At the HSE06 level, Be on B's site next to a vacancy of N in h-BN (P63/mmc) (at the measured lattice, charge -1, spin 1/2, about C2v symmetry, nucleus: N with 3 B at 1.46 to 1.52 Å, 1.52 Å from the atom with the most spin, mean of 2 alike) shows a principal ¹⁴N hyperfine value (smallest in size) of -1.35 MHz, a principal ¹⁴N hyperfine value (middle in size) of -3.05 MHz, a principal ¹⁴N hyperfine value (largest in size) of -3.30 MHz and a core-polarization part of the isotropic ¹⁴N hyperfine coupling of -0.05 MHz.

At the HSE06 level, Y on Al's site next to a vacancy of N in wurtzite AlN (P63mc) (charge 0, spin 1/2, about Cs symmetry, nucleus: N with 4 Al at 1.87 to 1.90 Å, 3.68 Å from the atom with the most spin, mean of 2 alike) shows a principal ¹⁴N hyperfine value (smallest in size) of 14.5 MHz, a principal ¹⁴N hyperfine value (middle in size) of 14.6 MHz, a principal ¹⁴N hyperfine value (largest in size) of 20.2 MHz and a core-polarization part of the isotropic ¹⁴N hyperfine coupling of -1.54 MHz.

According to HSE06, C on Si's site next to Ge on Si's site in beta-Si3N4 (P63/m) (charge +1, spin 1/2, about C1 symmetry, nucleus: N with 2 Si at 1.73 to 1.74 Å and 1 Ge at 1.82 Å, 2.74 Å from the atom with the most spin) has a principal ¹⁴N hyperfine value (smallest in size) of 3.78 MHz, a principal ¹⁴N hyperfine value (middle in size) of 3.85 MHz, a principal ¹⁴N hyperfine value (largest in size) of 17.8 MHz and a core-polarization part of the isotropic ¹⁴N hyperfine coupling of -4.48 MHz.

At the HSE06 level, Ga-site Pd in wurtzite GaN (charge +1, spin 1, about C3v symmetry, nucleus: N with 3 Ga at 1.94 to 1.98 Å and 1 Pd at 2.06 Å, 2.06 Å from the atom with the most spin, mean of 3 alike) shows a principal ¹⁴N hyperfine value (smallest in size) of 5.37 MHz, a principal ¹⁴N hyperfine value (middle in size) of 8.62 MHz, a principal ¹⁴N hyperfine value (largest in size) of 28.5 MHz and a core-polarization part of the isotropic ¹⁴N hyperfine coupling of -8.60 MHz.